1. In₃SbTe₂ (P3̄m1, #164): GGA-PBEsol E_f -0.21 eV/atom
2. HfCuGa5 (P4/mmm): HSE wavenumber of the lowest-lying optical phonon at the Brillouin zone centre (negative if imaginary) 81.26 cm-1